Simulation summary

HfO2 (Pca21), La on Hf's site next to Mg on Hf's site, charge 0, spin 1/2, about C1 symmetry, nucleus: Hf with 7 O at 2.03 to 2.26 Å, 2.11 Å from the atom with the most spin by hybrid DFT (HSE06) (remark: the electron may be partly the host's own; the isotropic part lacks core polarization) => smallest-magnitude principal value of the ¹⁷⁷Hf hyperfine tensor -19.5 MHz, ¹⁷⁷Hf HFC principal value Aii (second largest in magnitude) -20.2 MHz, ¹⁷⁷Hf HFC principal value Aii (greatest in magnitude) -22.1 MHz